Calculated properties

At the vdW-DF level, the neutral Pt vacancy (VPt) in half-Heusler MgPtSb (periodic cell with 24 atoms) shows a density of states N(E) averaged over approximately E_F ± 0.4 eV of 0.413 states/eV per atom.
At the PBEsol level, a neutral Zr interstitial in Zr3CN (space group R32) (30-atom cell) shows a density of states N(E) averaged over approximately E_F ± 0.4 eV of 0.540 states/eV per atom.
At the RPBE+D3 level, a (10-10)-oriented hcp Cd surface (space group P6_3/mmc) (film thickness 5.1 Å) shows a density of states N(E) averaged over approximately E_F ± 0.4 eV of 0.390 states/eV per atom.
At the WC level, Ge-site In (InGe) in ordered Sn0.5Ge0.25Si0.25 (space group R3m) (dopant: In, 25%) shows a density of states N(E) averaged over approximately E_F ± 0.4 eV of 0.195 states/eV per atom.
At the AM05 level, YNi2Si2 (space group I4/mmm) shows a density of states N(E) averaged over approximately E_F ± 0.4 eV of 0.614 states/eV per atom.
According to GFN1-xTB (tight binding), neutral interstitial Ta (Ta_i) in TaSi5Ge6 (space group P-4m2) (periodic cell with 24 atoms) has a density of states N(E) averaged over approximately E_F ± 0.4 eV of 0.533 states/eV per atom.
According to PW91, In substituting for Zn in ZnMn2S4 (space group I41/amd) (1 in 4) has a density of states N(E) averaged over approximately E_F ± 0.4 eV of 0.563 states/eV per atom, a spin polarisation of the electronic states near the Fermi level of -64.79 %, a net magnetic moment of the simulation cell (spin only) of 15.64 μB and a max. atomic spin moment m_s of 1.982 μB.
According to PBEsol, the neutral N vacancy (VN) in TaN (space group P-6m2) (-2.4% biaxial strain in the (0001) plane, 36-atom supercell) has a density of states N(E) averaged over approximately E_F ± 0.4 eV of 0.157 states/eV per atom.
According to PBEsol, B-site C (CB) in WB4 (space group Immm) (+1.5% (001) epitaxial strain, dopant fraction 1/32) has a density of states N(E) averaged over approximately E_F ± 0.4 eV of 0.116 states/eV per atom.
According to PBE, a neutral N interstitial in HfZrCu2Si4 (space group P4mm) (32-atom cell) has a density of states N(E) averaged over approximately E_F ± 0.4 eV of 0.303 states/eV per atom.
According to optB88-vdW, Al-site Hg (HgAl) in rock-salt AlAs (space group Fm-3m) (sublattice concentration 1/16) has a density of states N(E) averaged over approximately E_F ± 0.4 eV of 0.409 states/eV per atom.
At the PBEsol level, Hf-site Nb (NbHf) (site 1 of 3) in Hf3MoN4 (space group Pmn2_1) (dopant: Nb, 16.7%) shows a density of states N(E) averaged over approximately E_F ± 0.4 eV of 0.351 states/eV per atom.
According to r²SCAN, the neutral N interstitial (N_i) in PtAu (space group R-3m) (periodic cell with 32 atoms) has a density of states N(E) averaged over approximately E_F ± 0.4 eV of 0.511 states/eV per atom.
According to PBEsol, Pd substituting for Ni (6-fold site) in AuBe5-type ZrNi5 (space group F-43m) (20% Pd) (remark: doubtful) has a density of states N(E) averaged over approximately E_F ± 0.4 eV of 1.137 states/eV per atom and a spin polarisation of the electronic states near the Fermi level of -18.73 %.
At the BLYP level, Cl substituting for O (next to 4 Ni) in AuNiO2 (space group P-4m2) (25% Cl) shows a density of states N(E) averaged over approximately E_F ± 0.4 eV of 0.588 states/eV per atom, a spin polarisation of the electronic states near the Fermi level of -6.69 %, a net magnetic moment of the simulation cell (spin only) of 2.057 μB and a max. atomic spin moment m_s of 0.848 μB.
At the PBE level, N-site C (CN) in antiperovskite Mn3AlN (space group Pm-3m) (dopant: C, 25%) shows a density of states N(E) averaged over approximately E_F ± 0.4 eV of 0.738 states/eV per atom, a spin polarisation of the electronic states near the Fermi level of -22.63 %, a net magnetic moment of the simulation cell (spin only) of 11.48 μB and a max. atomic spin moment m_s of 0.987 μB.
According to r²SCAN, the neutral H interstitial (H_i) in Ta4Co2N (space group Fd-3m) (periodic cell with 28 atoms) has a density of states N(E) averaged over approximately E_F ± 0.4 eV of 0.591 states/eV per atom, a spin polarisation of the electronic states near the Fermi level of -24.74 %, a net magnetic moment of the simulation cell (spin only) of 10.86 μB and a max. atomic spin moment m_s of 1.258 μB.
According to PBEsol, Si3CGe2 (space group I-4m2) has a density of states N(E) averaged over approximately E_F ± 0.4 eV of 0.133 states/eV per atom.
At the PBEsol level, Nb-site Sc (ScNb) in TiNbAlC (space group P-3m1) (sublattice concentration 1/8) shows a density of states N(E) averaged over approximately E_F ± 0.4 eV of 0.355 states/eV per atom.
According to r²SCAN, HfZrTi2N4 (space group I-4m2) has a density of states N(E) averaged over approximately E_F ± 0.4 eV of 0.409 states/eV per atom.
According to PBEsol, Cr3Mo3Si2 (space group R32) has a density of states N(E) averaged over approximately E_F ± 0.4 eV of 0.659 states/eV per atom.
At the r²SCAN level, a neutral Ti antisite on the Hf site (TiHf) (next to 4 C and 2 N) in Hf2Ti4C3N3 (space group P1) (periodic cell with 24 atoms) shows a density of states N(E) averaged over approximately E_F ± 0.4 eV of 0.303 states/eV per atom.
According to r²SCAN, ordered PdCd1.5Hg0.5Al (space group Pm) has a density of states N(E) averaged over approximately E_F ± 0.4 eV of 0.308 states/eV per atom.
According to LDA, Al-site Cd (CdAl) in NiAl2 (space group P-3m1) (dopant: Cd, 25%) has a density of states N(E) averaged over approximately E_F ± 0.4 eV of 0.490 states/eV per atom.
At the LDA level, the neutral Te vacancy (VTe) (next to 1 Mo and 2 Ti) in WTiMo2Te8 (space group Pmm2) (periodic cell with 24 atoms) shows a density of states N(E) averaged over approximately E_F ± 0.4 eV of 0.262 states/eV per atom.
According to r²SCAN, N-site B (BN) (site 1 of 3) in Hf5ZrN6 (space group P-6m2) (dopant: B, 16.7%) has a density of states N(E) averaged over approximately E_F ± 0.4 eV of 0.323 states/eV per atom.
According to PBE, Hf-site Sc (ScHf) in C14 HfAl2 (space group P6_3/mmc) (sublattice concentration 1/12) has a density of states N(E) averaged over approximately E_F ± 0.4 eV of 0.361 states/eV per atom.
At the PBE level, Si substituting for Ge (site 8 of 9) in SnGe9 (space group Cm) (1 in 27) shows a density of states N(E) averaged over approximately E_F ± 0.4 eV of 0.061 states/eV per atom.
According to r²SCAN, Ti3Co (space group Pm-3m) has a density of states N(E) averaged over approximately E_F ± 0.4 eV of 1.479 states/eV per atom.
According to PBE, a neutral Nb vacancy in NbRu2Al (space group Fm-3m) (32-atom cell) has a density of states N(E) averaged over approximately E_F ± 0.4 eV of 0.446 states/eV per atom.
According to LDA, B-site C (CB) in cubic perovskite ScRh3B (dopant: C, 25%) has a density of states N(E) averaged over approximately E_F ± 0.4 eV of 0.479 states/eV per atom.
According to PBE, TaNbAl6 (space group P4/mmm) has a density of states N(E) averaged over approximately E_F ± 0.4 eV of 0.157 states/eV per atom.